{"formula": "4H-SiC", "sg": "P63mc", "case": "O on C's site next to a vacancy of Si, 4H polytype, charge +1, spin 3/2, on the hexagonal site of C and the quasi-cubic site of Si, about Cs symmetry, nucleus: C with 4 Si at 1.88 to 1.90 Å, 2.9 Å from the atom with the most spin, mean of 3 alike", "xc": "PBEsol on HSE06 geometries", "remark": "a state with opposed spins is lower; not HSE06's ground state", "A_iso(¹³C) [MHz]": 6.21, "¹³C anisotropic hyperfine parameter b (A∥ = a + 2b) [MHz]": 2.00, "atomic spin population (Voronoi partitioning) [electrons]": 0.057}